BiSb3Se2TeS3, 2D form by GGA-PBE (remark: doubtful: it includes the strain energy of another functional's geometry) => alloy formation energy referenced to the corresponding BiSb3Se2Te4 and BiSb3Se2S4 sheets 3.724 meV/atom
BiSb3Se2Te2S2, 2D form by PET-OMAD-S (machine-learned potential) => alloy formation energy referenced to the corresponding BiSb3Se2Te4 and BiSb3Se2S4 sheets -2.250 meV/atom